GGA-PBEsol gives TaMo15 in Pm-3m, #221 (biaxial ε∥ = +1%, (001) plane) (remark: doubtful) an energy relative to the unstrained cell of 5.161 meV/atom.